Calculations on pyrochlore Bi2Sn2O7 (under biaxial strain of +1.5% in the (001) plane) with GGA-PBEsol yield a calculated minimum direct band gap of 2.785 eV.
Calculations on TiTa2C3 [Cmcm] with PET-OMat-S (machine-learned potential) yield a volume of 10.9 A^3/atom.
With GGA-PBEsol, we obtain for CoNi2Ge6 [I4/mmm] (under biaxial strain of +1% in the (001) plane) a volume of 15.6 A^3/atom.
With HSE06@PBE, we obtain for Bi2O3 [Fdd2] a calculated minimum direct band gap of 3.409 eV. In experiments on Bi2O3 (β, tetragonal, P-421c), the band gap is 2.58 eV.
Calculations on LiSbS2 [P4/mmm] with rSCAN (remark: doubtful: it includes the strain energy of another functional's geometry) yield a ΔEf of -0.73 eV per atom.
Calculations on alpha-Sn (uniaxial strain ε = +0.8% along [001]) with GFN1-xTB (tight binding) yield a minimum optical phonon frequency ω_min at the Γ point (imaginary modes negative) of 213.5 cm⁻¹.
With vdW-DF-cx, we obtain for ZrVSi2 [Pmc21] (on the lattice of ZrTiSi2) an electronic density of states near the Fermi level (within about 0.2 eV) of 0.724 states/eV per atom.
With GGA-PBEsol, we obtain for MnS [R-3m] (-1.2% biaxial strain in the (0001) plane) a magnetic moment per atom of 0.00 μB per atom.